{"compound": "monoclinic ZrO2", "space_group": "P21/c", "system": "La on Zr's site, charge +1, spin 1, about C1 symmetry, nucleus: Zr with 7 O at 2.01 to 2.35 Å, 2.13 Å from the atom with the most spin", "method": "PBEsol on HSE06 geometries", "remark": "a lower, rearranged state exists; the isotropic part lacks core polarization", "b(⁹¹Zr) (axial hf coupling, A∥ = a + 2b) [MHz]": -0.77}